DFT results

| Formula | Space group | Method | Vzz(Se) [×10²¹ V/m²] | η of the EFG at Se | Vzz(S) [×10²¹ V/m²] | η of the EFG at S | Unsigned quadrupole coupling constant (QCC) of S [MHz] | Highest-frequency S NQR line [MHz] |
|---|---|---|---|---|---|---|---|---|
| C8H16Br2S2Se | C2/c | r²SCAN+rVV10 | -93.9 | 0.08 | -14.5 | 0.88 | 24.3 | 13.6 |